DFT results

DFT (PBEsol) run on lanthanum scandium aluminum oxide (LaScAl2O6) (Imm2, No. 44), biaxial ε∥ = +0.8%, (001) plane finished: CBM effective mass = 1.58 m0
DFT (LDA) run on PbSnSSe (Pmm2, No. 25) finished: CBM effective mass = 0.17 m0